First-principles data

free-standing Hf0.5Zr0.5O2 slab (parent phase: polar orthorhombic Pca21, orientation: (011), cation layers: 3), polar axis c, Hf and Zr in alternate planes, bare, faces named by its polarization as cut
functional: r2SCAN+rVV10
remark: not checked against measurements; the film left that phase as it relaxed, and what it became depends on the search
distance between cation planes 1 and 2, counting from the positively polarised side: 1.773 angstrom
distance between cation planes 2 and 3, counting from the positively polarised side: 1.577 angstrom